First-principles data

According to rVV10, CGe12Si3 (P3m1) has a density of states within about 0.4 eV of the Fermi level of 0.079 states/eV per atom.
At the PBEsol level, Ag2FeVS4 (Amm2) (remark: not the ground state) shows a density of states within about 0.4 eV of the Fermi level of 0.678 states/eV per atom, a spin polarisation near the Fermi level of 23.76 %, a highest zone-centre vibration of the computed cell of 409.2 cm⁻¹ and a largest spin moment on one atom of 2.826 μB.